Calculations on MoCl5 adsorbed on a full inhibitor layer of butanethiol (bound by BuSH → C4H9S* + H*; 0.8 per nm²) on bare amorphous HfO2 surface (surface cell area 1.19 nm²) with r2SCAN+rVV10 (remark: one patch of a glass that a learned potential made) yield a shortest chlorine–hafnium distance, from the molecule to the surface of 2.56 angstrom, a shortest molybdenum–oxygen distance, from the molecule to the surface of 1.90 angstrom, an elevation of the precursor's Mo above the highest non-hydrogen atom of the undisturbed layer of 0.0 angstrom and an adsorbate net charge from Bader analysis of -0.41 e.